Computed values

formula	space group	system	theory	remark	result
Pd2Si (dipalladium silicide)	P-62m, No. 189	under biaxial strain of -3% in the (0001) plane, other dimensions fixed	r2SCAN	-	electronic density of states near the Fermi level (within about 0.2 eV) 0.196 states/eV per atom; strain-induced change in total energy 38.18 meV per atom; average in-plane stress (tensile positive) -15.69 GPa
CdIn2SnSb4	Cm	+0.75% biaxial strain in the (001) plane	r2SCAN	doubtful	electronic density of states near the Fermi level (within about 0.2 eV) 0.023 states/eV per atom
CoAl (cobalt monoaluminide)	R-3m, No. 166	-0.5% (0001) biaxial strain	PBE	doubtful	electronic density of states near the Fermi level (within about 0.2 eV) 0.863 states/eV per atom
CaScGa8	C2/m	-	PBE	doubtful	electronic density of states near the Fermi level (within about 0.2 eV) 0.409 states/eV per atom
Ga2Se2Te	R3m, No. 160	-	rev-vdW-DF2	-	electronic density of states near the Fermi level (within about 0.2 eV) 0.314 states/eV per atom
Ca3BaS	Pm-3m, No. 221	-	PBEsol	-	electronic density of states near the Fermi level (within about 0.2 eV) 1.067 states/eV per atom
NbWSi4	F222	-	PBE	-	electronic density of states near the Fermi level (within about 0.2 eV) 0.437 states/eV per atom
In2AlAs2Bi	P3m1, No. 156	pressurized to 3 GPa	PBEsol	-	electronic density of states near the Fermi level (within about 0.2 eV) 0.142 states/eV per atom
RbVO2	P4/mmm, No. 123	in the unit cell of KVO2	PBE	-	electronic density of states near the Fermi level (within about 0.2 eV) 0.752 states/eV per atom; average Fermi velocity 2.074 10⁵ m/s; near-EF spin polarization 99.88 %; largest on-site spin moment 2.476 μB
PbGe5C2	P3m1, No. 156	-	GFN1-xTB (tight binding)	-	electronic density of states near the Fermi level (within about 0.2 eV) 0.490 states/eV per atom
MnCoNi	P3m1	+3% biaxial strain in the (0001) plane, other dimensions held	WC	-	electronic density of states near the Fermi level (within about 0.2 eV) 1.509 states/eV per atom; average Fermi velocity 2.559 10⁵ m/s; near-EF spin polarization 3.28 %; largest on-site spin moment 0.943 μB
AgCuSn	I4mm	at 16 GPa	PBEsol+D3(BJ)	-	electronic density of states near the Fermi level (within about 0.2 eV) 0.238 states/eV per atom; average Fermi velocity 11.08 10⁵ m/s
CuZr2	C2/m, No. 12	-1.2% (010) biaxial strain	PBE	-	electronic density of states near the Fermi level (within about 0.2 eV) 0.970 states/eV per atom
A15 Cr3Pt	-	initially P42/mmc	PBEsol	-	electronic density of states near the Fermi level (within about 0.2 eV) 1.480 states/eV per atom; total energy with respect to the Pm-3n structure 0.000 meV per atom
FeB4	Pnnm	-2.4% biaxial strain in the (100) plane	LDA	-	electronic density of states near the Fermi level (within about 0.2 eV) 0.321 states/eV per atom; strain-induced change in total energy 16.61 meV per atom; average in-plane stress (tensile positive) -16.48 GPa
YVS6	-	sheet, +4.8% biaxial strain in its plane	LDA	-	electronic density of states near the Fermi level (within about 0.2 eV) 0.379 states/eV per atom; near-EF spin polarization 64.43 %; largest on-site spin moment 0.654 μB
GeInSbSe4	R3m	-	vdW-DF-C09	-	electronic density of states near the Fermi level (within about 0.2 eV) 0.372 states/eV per atom
Fe2CoPt2	I4mm, No. 107	-	PBEsol	-	electronic density of states near the Fermi level (within about 0.2 eV) 0.789 states/eV per atom; near-EF spin polarization -48.42 %; largest on-site spin moment 2.936 μB
Ni2RuCuAl2	P-4m2, No. 115	pressurized to 10 GPa	PBEsol	-	electronic density of states near the Fermi level (within about 0.2 eV) 0.782 states/eV per atom
Ta3S4	C2/m, No. 12	+2% [100] uniaxial strain, lateral dimensions fixed	r2SCAN	-	electronic density of states near the Fermi level (within about 0.2 eV) 0.394 states/eV per atom
HfTa	Cmmm, No. 65	+1.5% shear deformation between [001] and [010]	LAK	-	electronic density of states near the Fermi level (within about 0.2 eV) 1.547 states/eV per atom; average Fermi velocity 4.030 10⁵ m/s
PdAg3	I4/mmm	-	PBEsol	-	electronic density of states near the Fermi level (within about 0.2 eV) 0.297 states/eV per atom; average Fermi velocity 9.833 10⁵ m/s
TiTaMo6	P4/mmm, No. 123	pressurized to 3 GPa	LDA	-	electronic density of states near the Fermi level (within about 0.2 eV) 0.578 states/eV per atom
RhPt	R-3m	-1.5% biaxial strain in the (10-10) plane	PBE	-	electronic density of states near the Fermi level (within about 0.2 eV) 1.734 states/eV per atom; average Fermi velocity 4.174 10⁵ m/s; strain-induced change in total energy 8.370 meV per atom; average in-plane stress (tensile positive) -6.353 GPa